First-principles data

DFT-r2SCAN gives a-InGaZnO_x (In:Ga:Zn = 4:1:1) (remark: a learned potential made the glass) a share of Zn atoms with coordination number 3 of 4 %, a share of Zn atoms with coordination number 4 of 63 %, a share of Zn atoms with coordination number 5 of 31 % and a share of Zn atoms with coordination number 6 of 2 %.